{"compound": "α-cristobalite SiO₂(101) surface with 4.9 single silanol groups per nm²", "system": "band of the antisymmetric Si-C stretch of CH3 bonded to Si (mixed with the motion of the slab's own bonds; rock of CH3 bonded to Si; 2 modes per cell) at the reacting site before the step O-SiMe3* + MoO2Cl2 → O-MoO2Cl* + SiMe3Cl (earlier: SiMe3(NMe2) binds at O-H and loses NMe2 as HNMe2), 1.6 nm² supercell", "method": "r²SCAN+rVV10", "remark": "such values missed their lab check in r2SCAN+rVV10; less sure, as it couples to atoms that were held", "harmonic frequency ω of the band's lowest-frequency mode [cm⁻¹]": 688, "highest harmonic normal-mode frequency within the band [cm⁻¹]": 692}